First-principles data

crystal & case & theory & remark & result \\
\hline
cyclo[C(CH$_2$CH$_3$)(O)CHCHCHCH]* → cyclo[C(CH$_2$CH$_3$)(O)CHCCHCH]* + H* on Ir(100) & - & harmonic transition-state theory on rev-vdW-DF2 & this method missed its lab check on barriers & 200 °C forward rate constant, log10(k/s⁻¹) 5.6; 300 °C forward rate constant, log10(k/s⁻¹) 6.9; 400 °C forward rate constant, log10(k/s⁻¹) 7.9; log10 of the reverse rate constant in s⁻¹ at 300 °C, per site at unit coverages 8.1 \\
reaction Ru(C2H5)Cp(CO)* → Ru(C2H5)(CO)* + (Cp)* on Ru(10-15) & - & harmonic transition-state theory on r²SCAN+rVV10//rev-vdW-DF2 & the same calculation in rev-vdW-DF2 missed its lab check on barriers; an adsorbate's ring lies on the surface, and has nearly left its metal; the barrier may be too low, as DFT didn't follow the whole path; the barrier may be far too high, as the path may not begin at the reactant's lowest pose & 200 °C forward rate constant, log10(k/s⁻¹) 7.2; 300 °C forward rate constant, log10(k/s⁻¹) 8.2; 400 °C forward rate constant, log10(k/s⁻¹) 8.9 \\
CH$_3$C(CH$_2$)OH* dissociating to CH$_3$C(CH)OH* + H* on Al/Cu-terminated η2-CuAl(001) (b < c < a) & - & harmonic transition-state theory on r²SCAN+rVV10//rev-vdW-DF2 & the same calculation in rev-vdW-DF2 missed its lab check on barriers & 200 °C forward rate constant, log10(k/s⁻¹) -2.2; 300 °C forward rate constant, log10(k/s⁻¹) 0.6; 400 °C forward rate constant, log10(k/s⁻¹) 2.7; log10 of the reverse rate constant in s⁻¹ at 300 °C, per site at unit coverages 4.3; log10 of the reactive sticking probability at 300 °C -2.1 \\
reaction Rh(EtCp)* → Rh(cyclo[C(CHCH3)CHCHCHCH])* + H* on Rh(100) & - & harmonic transition-state theory on rev-vdW-DF2 & this method missed its lab check on barriers & 200 °C forward rate constant, log10(k/s⁻¹) 5.9; 300 °C forward rate constant, log10(k/s⁻¹) 7.1; 400 °C forward rate constant, log10(k/s⁻¹) 8.0 \\
the reaction Al(C2H5)(acac)* → Al(C2H5)* + acac* on Al/Cu-terminated θ-CuAl2(101) & acac: acetylacetonate & harmonic transition-state theory on RPBE//rev-vdW-DF2 & - & 200 °C forward rate constant, log10(k/s⁻¹) 4.6; 300 °C forward rate constant, log10(k/s⁻¹) 6.4; 400 °C forward rate constant, log10(k/s⁻¹) 7.7; log10 of the reverse rate constant in s⁻¹ at 300 °C, per site at unit coverages 5.8 \\
dissociation of adsorbed CH$_3$OH into adsorbed CH$_3$ and OH on Mo(321) with 1.2 ethylbenzene (PhEt) molecules per nm² already adsorbed & 1.67 nm² cell, PhEt: ethylbenzene & harmonic transition-state theory on RPBE//rev-vdW-DF2 & - & 200 °C forward rate constant, log10(k/s⁻¹) 4.3; 300 °C forward rate constant, log10(k/s⁻¹) 5.7; 400 °C forward rate constant, log10(k/s⁻¹) 6.8; log10 of the reverse rate constant in s⁻¹ at 300 °C, per site at unit coverages -16.6 \\
decomposition of adsorbed COH to adsorbed OH and adsorbed atomic carbon on Al/Ru-terminated RuAl(110) & - & harmonic transition-state theory on r²SCAN+rVV10//rev-vdW-DF2 & the same calculation in rev-vdW-DF2 missed its lab check on barriers; the slab's lower magnetic state isn't used & 200 °C forward rate constant, log10(k/s⁻¹) 3.2; 300 °C forward rate constant, log10(k/s⁻¹) 4.9; 400 °C forward rate constant, log10(k/s⁻¹) 6.0; log10 of the reverse rate constant in s⁻¹ at 300 °C, per site at unit coverages -0.6 \\
reaction HfH(cyclo[CCHCHCHCH])CpCl* → HfHCpCl* + cyclo[CCHCHCHCH]* on Hf/N-terminated HfN(100) & - & harmonic transition-state theory on r²SCAN+rVV10//rev-vdW-DF2 & the same calculation in rev-vdW-DF2 missed its lab check on barriers & 200 °C forward rate constant, log10(k/s⁻¹) -3.0; 300 °C forward rate constant, log10(k/s⁻¹) -0.2; 400 °C forward rate constant, log10(k/s⁻¹) 1.8; log10 of the reverse rate constant in s⁻¹ at 300 °C, per site at unit coverages 3.9 \\
the reaction Si2Cl6* → SiCl2SiCl3* + Cl* on Co/Si-terminated CoSi2(110) & - & harmonic transition-state theory on optB88-vdW//rev-vdW-DF2 & the same calculation in rev-vdW-DF2 missed its lab check on barriers; DFT didn't follow the whole path & 200 °C forward rate constant, log10(k/s⁻¹) 7.8; 300 °C forward rate constant, log10(k/s⁻¹) 8.5; 400 °C forward rate constant, log10(k/s⁻¹) 9.1; log10 of the reverse rate constant in s⁻¹ at 300 °C, per site at unit coverages -1.0; log10 of the reactive sticking probability at 300 °C -2.4 \\
reaction Ni(CH2CHCH)(Cp)* → Ni(Cp)* + CH2CHCH* on Al-terminated NiAl(100) & - & harmonic transition-state theory on rev-vdW-DF2 & this method missed its lab check on barriers; an earlier saddle may be higher & 200 °C forward rate constant, log10(k/s⁻¹) 11.6; 300 °C forward rate constant, log10(k/s⁻¹) 11.9; 400 °C forward rate constant, log10(k/s⁻¹) 12.2; log10 of the reverse rate constant in s⁻¹ at 300 °C, per site at unit coverages 3.4 \\